Computed values

Formula	Space group	Theory	Remark	Formation energy from the elements [eV atom⁻¹]
hexagonal PtZrSi	#189	PBEsol	-	-1.18
monoclinic Ba2CN2Cl2	#12	PBEsol	-	-1.66
hexagonal Cu2AuNi3	#191	PET-OMat-S (machine-learned potential)	-	0.28
tetragonal InLa2O2	#139	r2SCAN	-	-2.62
orthorhombic W3NbC4	#42	r2SCAN	-	-0.23
In3AlO6	Cmc21	HSE06	-	-1.97
cubic AlRhNbLi	#216	MS0	-	-0.63
tetragonal PdPt2Fe2Mn	#123	PET-OMat-S (machine-learned potential)	-	-0.21
PtAuO2	P2/m	SevenNet-l3i5 (machine-learned potential)	-	-0.19
tetragonal AuRbC2	#123	rSCAN	-	0.13
tetragonal Sn2InAu2Ag	#115	TM	-	-0.11
cubic MoRb2Br6	#225	r2SCAN	-	-1.46
cubic CoV7	#229	PET-OMat-S (machine-learned potential)	-	-0.09
orthorhombic HgZnCd2Te4	#25	LDA	doubtful: it includes the strain energy of another functional's geometry	-0.31
orthorhombic PdTiGeSi	#31	optPBE-vdW	-	-0.36
tetragonal SiGeO4	#82	vdW-DF-cx	-	-2.19